{"compound": "tetragonal YTeCl", "space_group": "P4/nmm", "method": "PET-OMat-S+D3(BJ) (machine-learned potential)", "remark": "without LO-TO splitting", "highest zone-center phonon [cm⁻¹]": 280}
{"compound": "CsLiSnBr4Cl2", "space_group": "C2", "method": "r²SCAN", "remark": "without LO-TO splitting", "highest zone-center phonon [cm⁻¹]": 293}
{"compound": "NbZr2SiC4", "space_group": "P3m1", "method": "r²SCAN", "remark": "without LO-TO splitting", "highest zone-center phonon [cm⁻¹]": 721}
{"compound": "BaGaSiF", "space_group": "P4/nmm", "system": "on the lattice of BaAlSiF", "method": "GGA-PBEsol", "remark": "doubtful: a control may not isolate what it is meant to, or may not be quite as described; without LO-TO splitting", "highest zone-center phonon [cm⁻¹]": 300}
{"compound": "orthorhombic Nb3W2Mo", "space_group": "Amm2", "method": "PET-OMat-S (machine-learned potential)", "remark": "without LO-TO splitting", "highest zone-center phonon [cm⁻¹]": 244}
{"compound": "orthorhombic Zr3NbN2", "space_group": "Amm2", "method": "PET-MAD-S 1.6 (machine-learned potential)", "remark": "without LO-TO splitting", "highest zone-center phonon [cm⁻¹]": 545}
{"compound": "monoclinic InGa2Te2Se", "space_group": "Cm", "method": "rVV10", "remark": "without LO-TO splitting", "highest zone-center phonon [cm⁻¹]": 256}
{"compound": "orthorhombic Y2CuAg", "space_group": "Amm2", "method": "r²SCAN", "remark": "without LO-TO splitting", "highest zone-center phonon [cm⁻¹]": 164}
{"compound": "orthorhombic ZnLi2SiS4", "space_group": "Pmn2_1", "method": "SevenNet-l3i5 (machine-learned potential)", "remark": "without LO-TO splitting", "highest zone-center phonon [cm⁻¹]": 509}
{"compound": "Cu2TlGaS4", "space_group": "I-4", "method": "MACE-MPA-0 (machine-learned potential)", "remark": "without LO-TO splitting", "highest zone-center phonon [cm⁻¹]": 295}
{"compound": "MgTe", "space_group": "F-43m", "observed": "MgTe (phase not stated): zone-centre TO phonon 235 cm⁻¹ (300 K, Raman spectroscopy)", "method": "r²SCAN", "remark": "without LO-TO splitting", "highest zone-center phonon [cm⁻¹]": 238}
{"compound": "Pd3InSnBi", "space_group": "R3", "system": "on the lattice of Au3InSnBi", "method": "r²SCAN", "remark": "without LO-TO splitting", "highest zone-center phonon [cm⁻¹]": 141}